DFT results

Calculations on interstitial Al in 2H-MoS2 [P63/mmc] with DD-RSH-CAM (remark: a further charge may be stable; a lower state may be missing; this method missed its lab check) yield a lowest thermodynamically stable charge state of 0.00 e.
Calculations on N on O's site in wurtzite BeO [P63mc] with DD-RSH-CAM (remark: a further charge may be stable; this method missed its lab check) yield a lowest thermodynamically stable charge state of -1 e.